{"formula": "the gas-phase dissociative ionization e⁻ + MoOS2 → MoOS + S⁺ + 2 e⁻", "xc": "CCSD(T)//ωB97X-D3(BJ)", "remark": "not checked against measurements; some of this molecule's thresholds have a large triples correction", "thermochemical reaction threshold ΔE(0 K) [eV]": 14.53}
{"formula": "loss of O⁻ from MoOCl(NH2) on gas-phase electron attachment to leave neutral MoCl(NH2)", "xc": "B2GP-PLYP-D3(BJ)//ωB97X-D3(BJ)", "remark": "not checked against measurements; a ground state's spin is unsure", "thermochemical reaction threshold ΔE(0 K) [eV]": 5.35}
{"formula": "the gas-phase dissociative ionization e⁻ + SiH(OEt)2 → Si(OEt)2⁺ + H + 2 e⁻", "xc": "CCSD(T)//ωB97X-D3(BJ)", "remark": "not checked against measurements", "thermochemical reaction threshold ΔE(0 K) [eV]": 10.08}
{"formula": "gas-phase dissociative ionization e⁻ + TeMeCl → TeCl + CH3⁺ + 2 e⁻", "xc": "B2GP-PLYP-D3(BJ)//ωB97X-D3(BJ)", "remark": "not checked against measurements", "thermochemical reaction threshold ΔE(0 K) [eV]": 11.94}
{"formula": "reaction ZrH2F(g) + e⁻ → ZrHF⁻(g) + H(g)", "xc": "ωB97M-V//ωB97X-D3(BJ)", "remark": "not checked against measurements", "thermochemical reaction threshold ΔE(0 K) [eV]": 2.35}
{"formula": "the gas-phase dissociative ionization e⁻ + LaF2 → LaF⁺ + F + 2 e⁻", "xc": "CCSD(T)//ωB97X-D3(BJ)", "remark": "not checked against measurements", "thermochemical reaction threshold ΔE(0 K) [eV]": 12.20}
{"formula": "gas-phase dissociative ionization e⁻ + RhCp(CO)(py) → RhCp(py) + CO⁺ + 2 e⁻", "case": "py: pyridine", "xc": "PBE0-D3(BJ)//ωB97X-D3(BJ)", "remark": "not checked against measurements", "thermochemical reaction threshold ΔE(0 K) [eV]": 15.47}
{"formula": "the gas-phase ion-pair formation e⁻ + Co(O2CH)2 → Co(O2CH)⁺ + O2CH⁻ + e⁻", "xc": "r²SCAN-D4//ωB97X-D3(BJ)", "remark": "not checked against measurements", "thermochemical reaction threshold ΔE(0 K) [eV]": 9.02}
{"formula": "gas-phase electron-impact dissociative ionization InCl2(NiPr2) + e⁻ → NiPr2⁺ (rearranged) + InCl2 + 2e⁻", "xc": "ωB97M-V//ωB97X-D3(BJ)", "remark": "not checked against measurements", "thermochemical reaction threshold ΔE(0 K) [eV]": 7.55}
{"formula": "gas-phase dissociative ionization e⁻ + NMe2Pr → CH3NCH2CH2CH3⁺ (rearranged) + CH3 + 2 e⁻", "case": "parent molecule: N,N-dimethylpropylamine", "xc": "B2GP-PLYP-D3(BJ)//ωB97X-D3(BJ)", "remark": "this method's mean absolute error is over its lab check's limit", "thermochemical reaction threshold ΔE(0 K) [eV]": 8.24}
{"formula": "the gas-phase dissociative electron attachment e⁻ + CClI → CI + Cl⁻", "xc": "PBE0-D3(BJ)//ωB97X-D3(BJ)", "remark": "not checked against measurements", "thermochemical reaction threshold ΔE(0 K) [eV]": -0.07}
{"formula": "the gas-phase dissociative electron attachment e⁻ + CrOF2 → CrF2⁻ + O", "xc": "r²SCAN-D4//ωB97X-D3(BJ)", "remark": "not checked against measurements", "thermochemical reaction threshold ΔE(0 K) [eV]": 3.80}
{"formula": "gas-phase dissociative ionization e⁻ + Rh(MeCp) → Rh + MeCp⁺ + 2 e⁻", "xc": "CCSD(T)//ωB97X-D3(BJ)", "remark": "not checked against measurements; a ground state's spin is unsure; an atom's spin-orbit lowering may be too small", "thermochemical reaction threshold ΔE(0 K) [eV]": 11.33}
{"formula": "the gas-phase dissociative ionization e⁻ + InCl(NMe3) → InCl + NMe3⁺ + 2 e⁻", "xc": "ωB97M-V//ωB97X-D3(BJ)", "remark": "not checked against measurements", "thermochemical reaction threshold ΔE(0 K) [eV]": 8.31}
{"formula": "gas-phase dissociative electron attachment e⁻ + IrCp(PMe3) → Ir(PMe3) + Cp⁻", "xc": "ωB97M-V//ωB97X-D3(BJ)", "remark": "not checked against measurements", "thermochemical reaction threshold ΔE(0 K) [eV]": 1.43}
{"formula": "the gas-phase dissociative ionization e⁻ + SeH(OiPr) → SeH⁺ + OiPr + 2 e⁻", "xc": "ωB97M-V//ωB97X-D3(BJ)", "remark": "not checked against measurements", "thermochemical reaction threshold ΔE(0 K) [eV]": 11.93}
{"formula": "e + HOCH2CH2OH → H + HOCHCH2OH+ + 2e (dissociative ionization, gas phase)", "case": "parent molecule: ethylene glycol", "xc": "ωB97M-V//ωB97X-D3(BJ)", "thermochemical reaction threshold ΔE(0 K) [eV]": 10.53}
{"formula": "the gas-phase dissociative electron attachment e⁻ + Si(tBu)Cl3 → Si(tBu)Cl2 + Cl⁻", "xc": "B2GP-PLYP-D3(BJ)//ωB97X-D3(BJ)", "remark": "not checked against measurements", "thermochemical reaction threshold ΔE(0 K) [eV]": 1.23}
{"formula": "gas-phase dissociative electron attachment e⁻ + V(NMe2)3 → V(NMe2)2⁻ + NMe2", "xc": "ωB97M-V//ωB97X-D3(BJ)", "remark": "not checked against measurements; a ground state's spin is unsure", "thermochemical reaction threshold ΔE(0 K) [eV]": 2.72}
{"formula": "e + AsH2(SH) → H + AsH(SH)+ + 2e (dissociative ionization, gas phase)", "xc": "r²SCAN-D4//ωB97X-D3(BJ)", "remark": "not checked against measurements", "thermochemical reaction threshold ΔE(0 K) [eV]": 10.92}
{"formula": "the gas-phase dissociative ionization e⁻ + GeH2MeCl → GeHMeCl + H⁺ + 2 e⁻", "xc": "B2GP-PLYP-D3(BJ)//ωB97X-D3(BJ)", "remark": "not checked against measurements", "thermochemical reaction threshold ΔE(0 K) [eV]": 17.04}
{"formula": "reaction RhClBr(g) + e⁻ → RhCl⁻(g) + Br(g)", "xc": "r²SCAN-D4//ωB97X-D3(BJ)", "remark": "not checked against measurements", "thermochemical reaction threshold ΔE(0 K) [eV]": 1.35}
{"formula": "gas-phase dissociative electron attachment e⁻ + GeH2(OMe)2 → GeH(OMe)2⁻ + H", "xc": "ωB97M-V//ωB97X-D3(BJ)", "remark": "not checked against measurements", "thermochemical reaction threshold ΔE(0 K) [eV]": 1.32}
{"formula": "the gas-phase dissociative ionization e⁻ + ZnMe(nBu) → ZnMe⁺ + nBu + 2 e⁻", "xc": "B2GP-PLYP-D3(BJ)//ωB97X-D3(BJ)", "remark": "not checked against measurements", "thermochemical reaction threshold ΔE(0 K) [eV]": 10.11}
{"formula": "polar dissociation of an isolated CoOBr molecule to CoBr⁺ and O⁻ by electron impact", "xc": "ωB97M-V//ωB97X-D3(BJ)", "remark": "not checked against measurements; unsure, as CCSD(T) disagrees", "thermochemical reaction threshold ΔE(0 K) [eV]": 10.97}
{"formula": "dissociative ionization of gaseous SeO2Br into SeO2 + Br⁺ + 2 e⁻ by electron impact", "xc": "ωB97M-V//ωB97X-D3(BJ)", "remark": "not checked against measurements", "thermochemical reaction threshold ΔE(0 K) [eV]": 11.79}
{"formula": "the gas-phase ion-pair formation e⁻ + Se(NH2)(OiPr) → Se(OiPr)⁺ + NH2⁻ + e⁻", "xc": "ωB97M-V//ωB97X-D3(BJ)", "remark": "not checked against measurements", "thermochemical reaction threshold ΔE(0 K) [eV]": 10.27}
{"formula": "reaction CuF(OH)(g) + e⁻ → Cu(OH)⁻(g) + F(g)", "xc": "PBE0-D3(BJ)//ωB97X-D3(BJ)", "remark": "not checked against measurements; the double hybrid and the other functionals disagree", "thermochemical reaction threshold ΔE(0 K) [eV]": 2.93}
{"formula": "gas-phase dissociative ionization e⁻ + pyridazine → C4H3N2 (SMILES [c]1ccnnc1) + H⁺ + 2 e⁻", "xc": "r²SCAN-D4//ωB97X-D3(BJ)", "thermochemical reaction threshold ΔE(0 K) [eV]": 18.07}
{"formula": "the gas-phase dissociative electron attachment e⁻ + CFClI → CFI⁻ + Cl", "xc": "PBE0-D3(BJ)//ωB97X-D3(BJ)", "remark": "not checked against measurements", "thermochemical reaction threshold ΔE(0 K) [eV]": 1.27}
{"formula": "dissociative ionization of gaseous SnCl2 into SnCl + Cl⁺ + 2 e⁻ by electron impact", "xc": "ωB97M-V//ωB97X-D3(BJ)", "remark": "not checked against measurements", "thermochemical reaction threshold ΔE(0 K) [eV]": 16.90}
{"formula": "the gas-phase dissociative electron attachment e⁻ + Mo(NtBu)2 → Mo(NtBu) + NtBu⁻", "xc": "PBE0-D3(BJ)//ωB97X-D3(BJ)", "remark": "not checked against measurements; a ground state's spin is unsure", "thermochemical reaction threshold ΔE(0 K) [eV]": 4.59}